Computed values

amorphous Ta2O5, reaction Ta-O + NH3 → Ta-NH2 + H-O of one molecule with one Ta-O bond, at one 2.13 Å bond picked as typical, with the attacked Ta bonded to 6 O, and the leaving O to 3 Ta at angles of 98° and 147° to the bond, at the transition state by r2SCAN+rVV10 (remark: a learned potential made the glass; the attacked bond doesn't fully break) → Ta(attacked)–O(leaving) distance 2.54 Å, interatomic distance from the attacked Ta center to the N of the reacting molecule 1.99 Å, d(N_molecule–H_transferred) 1.69 Å, distance between the leaving O and the transferred H 1.04 Å